Calculated properties

The band of the N-C stretch of CH2 bonded to C and N (mixed with the N-C stretch of CH3 bonded to N; 3 modes per cell) at the reacting site after the step Si-H* + Hf(NEtMe)4 → Si-Hf(NEtMe)3* + HNEtMe on Si(111):H with one H on every atop site (in-plane cell area of 1.2 nm²) was studied in r2SCAN+rVV10 (remark: the product may have lower forms), where its average length of the bonds undergoing the stretching vibration equals 1.454 angstrom, its longitudinal Cartesian force constant between the bonded atoms equals 18.9 eV/Å² and its contribution of the assigned motion to the band equals 41 %.
The band of the Ge-H stretch of GeH bonded to three Ge (2 modes per cell) beside the reacting site before the step B2H6(g) → BH3* + BH3(g) (at two bonded surface atoms (bare Ge and bare Ge)) on (110)-oriented germanium with hydrogen surface termination outside the reaction site (in-plane cell area of 1.4 nm²) was studied in r2SCAN+rVV10, where its average length of the bonds undergoing the stretching vibration equals 1.547 angstrom and its longitudinal Cartesian force constant between the bonded atoms equals 14.6 eV/Å².
Within PBEsol, the band of the O-H stretch of weakly hydrogen-bonded OH bonded to Al (one mode per cell) at the reacting site after the step O-H* + Hf(NMe2)4 → O-Hf(NMe2)3* + HNMe2 on AlN(101̄0) with OH and H coadsorbed one per site on all first-layer Al and N atoms respectively (in-plane cell area of 0.9 nm²) (remark: the product may have lower forms) is found to have an average length of the bonds undergoing the stretching vibration of 0.973 angstrom.
The band of the antisymmetric Al-C stretch of CH3 bonded to two Al (mixed with the symmetric Al-C stretch of CH3 bonded to Al; one mode per cell) at the reacting site after the step O-SiMe3* + Al2Me6 → O-Al2Me5* + SiMe4 (earlier: SiMe3(NMe2) binds at O-H and loses NMe2 as HNMe2) on α-cristobalite SiO2(101) with 4.9 single silanols per nm² (1.6 nm² cell) was studied in PBEsol (remark: the product may have lower forms), where its average length of the bonds undergoing the stretching vibration equals 2.039 angstrom.
Within rev-vdW-DF2, the band of the Ru-O stretch of O bonded to C and Ru (2 modes per cell) at the reacting site after the step W(CO)6 → W(CO)5* + CO* on clean (0001) surface of ruthenium (in-plane cell area of 1.0 nm²) (remark: the product may have lower forms) is found to have an average length of the bonds undergoing the stretching vibration of 2.202 angstrom.
The band of the Ti-Cl stretch of Cl bonded to Ti (mixed with the Ti-O stretch of OH bonded to Ga and Ti; the higher in wavenumber of 2 such; one mode per cell) at the reacting site after the step O-H* + TiCl4 → O-TiCl3* + HCl on OH-terminated amorphous InGaZnO₄ (6.9 OH nm⁻²) (in-plane cell area of 1.2 nm²) was studied in PBEsol (remark: one small patch, and a learned potential made the glass; the product may have lower forms), where its average length of the bonds undergoing the stretching vibration equals 2.221 angstrom.
The band of the Si-C stretch of CH3 bonded to Si (one mode per cell) at the reacting site before the step Cl* + SiMe3* → SiMe3Cl (earlier: SiMe3Cl dissociates at its bond to Cl) on clean (110) surface of molybdenum (in-plane cell area of 1.1 nm²) was studied in rev-vdW-DF2, where its average length of the bonds undergoing the stretching vibration equals 1.906 angstrom.
The band of the symmetric Si-H stretch of SiH2 bonded to two Si (one mode per cell) at the reacting site after the step Si2H6(g) → Si2H5* + H* (at the two atoms of one dimer (bare Si and bare Si)) on clean Si0.5Ge0.5(001)-2×1 (2.5 nm² cell) was studied in r2SCAN+rVV10 (remark: the product may have lower forms), where its average length of the bonds undergoing the stretching vibration equals 1.489 angstrom and its longitudinal Cartesian force constant between the bonded atoms equals 16.4 eV/Å².
The band of the C-C stretch of CH3 bonded to C (mixed with the N-C stretch of CH3 bonded to N; the 2nd highest in wavenumber of 3 such; 2 modes per cell) at the reacting site after the step Hf(NEtMe)4 → Hf(NEtMe)3* + NEtMe* on clean β-Si₃N₄(0001) surface (in-plane cell area of 1.5 nm²) was studied in rev-vdW-DF2 (remark: the product may have lower forms), where its average length of the bonds undergoing the stretching vibration equals 1.527 angstrom.
The band of the O-H stretch of hydrogen-bonded OH bonded to two Al and Ru (the lower in wavenumber of 2 such; one mode per cell) at the reacting site after the step O-H* + RuCp2 → O-Ru(C5H5)* + CpH on hydroxylated α-Al₂O₃(0001) surface with 15.3 bridging OH groups per nm² (in-plane cell area of 1.4 nm²) was studied in rev-vdW-DF2 (remark: the product may have lower forms), where its average length of the bonds undergoing the stretching vibration equals 0.991 angstrom.
The band of the O-H stretch of OH bonded to three Mg (2 modes per cell) at the reacting site after the step O-H* + Hf(NMe2)4 → O-Hf(NMe2)3* + HNMe2 on hydroxylated MgO(111), with 13.1 bridging OH per nm² (in-plane cell area of 0.9 nm²) was studied in rev-vdW-DF2 (remark: the product may have lower forms), where its average length of the bonds undergoing the stretching vibration equals 0.967 angstrom.
The band of the O-H stretch of hydrogen-bonded OH bonded to two Hf (the higher in wavenumber of 2 such; one mode per cell) at the reacting site after the step O-H* + Si2Cl6 → O-Si(SiCl3)Cl2* + HCl (SiCl3 = trichlorosilyl) on hydroxylated monoclinic HfO2(-111), with 2.3 terminal OH and 2.3 bridging OH per nm² (1.3 nm² cell) was studied in rev-vdW-DF2 (remark: the product may have lower forms), where its average length of the bonds undergoing the stretching vibration equals 0.993 angstrom.